| formula | symmetry | system | theory | remark | result |
|---|---|---|---|---|---|
| Ba2FeLi | R3m | - | r2SCAN | not the ground state; doubtful: the run may have ended in a false, metastable or unconverged electronic or spin state | density of states within about 0.2 eV of the Fermi level 0.972 states/eV per atom; mean Fermi velocity 2.238 10⁵ m/s; spin polarisation near the Fermi level -21.67 % |
| Nb<sub>3</sub>Ta<sub>2</sub>TiC<sub>3</sub> | #146 | - | HSE12 | - | density of states within about 0.2 eV of the Fermi level 0.272 states/eV per atom |
| Au<sub>3</sub>Mg<sub>2</sub>Sb | #164 | - | r2SCAN | - | density of states within about 0.2 eV of the Fermi level 0.279 states/eV per atom; Drude plasma energy (mean over directions) 6.461 eV; Drude plasma energy (in the basal plane) 5.923 eV; Drude plasma energy (along c) 7.421 eV; resistivity times mean free path, ρλ (mean over directions) 12.82 10⁻¹⁶ Ω m²; resistivity times mean free path, ρλ (in the basal plane) 14.71 10⁻¹⁶ Ω m² |
| BaLa | P-3m1 | on the lattice of BaSr | WC | - | density of states within about 0.2 eV of the Fermi level 1.909 states/eV per atom |
| Mn<sub>2</sub>B<sub>2</sub>Si | #65 | (001) plane strained biaxially by -2.4% | r2SCAN+rVV10 | - | density of states within about 0.2 eV of the Fermi level 0.398 states/eV per atom; energy relative to the unstrained cell 21.87 meV/atom; mean in-plane stress, positive in tension -17.70 GPa |
| Ni5SbTe2 | I4/mmm | - | SG4 | - | density of states within about 0.2 eV of the Fermi level 0.711 states/eV per atom |
| SrCu2Ga | C2/m | - | r2SCAN | - | density of states within about 0.2 eV of the Fermi level 0.442 states/eV per atom; mean Fermi velocity 6.666 10⁵ m/s |
| LuMn2O6 | P-31m | - | r2SCAN | - | density of states within about 0.2 eV of the Fermi level 0.484 states/eV per atom; spin polarisation near the Fermi level 100 %; shear modulus (Hill average) 79.65 GPa; Young's modulus (Hill average) 208.3 GPa; elastic constant C11 319.9 GPa; elastic constant C12 151.1 GPa |